Simulation summary

| formula | case | theory | remark | offset of the solid's Fermi-referenced Zr 3d binding energy from the vacuum-referenced Zr 3d ionization energy of gaseous ZrF4 [eV] |
|---|---|---|---|---|
| W(001)/o-Hf0.5Zr0.5O2/W(001) capacitor | Zr atom (bonded to 5 O at 2.03 to 2.33 Å and 1 H at 2.11 Å; bonded to the added H; 3.0 Å into the orthorhombic Hf0.5Zr0.5O2 from the electrode's outer plane that the polarization points away from) at interstitial H (1.5 Å into the orthorhombic Hf0.5Zr0.5O2 from the electrode's outer plane that the polarization points away from) in a stack | r2SCAN ΔSCF | atoms' shifts narrowly missed their lab check; one small model of the interface; a final state screened by an electron from the metal, up to 1 eV under the poorly screened one; the oxide's binding energies are probably too high | -9.64 |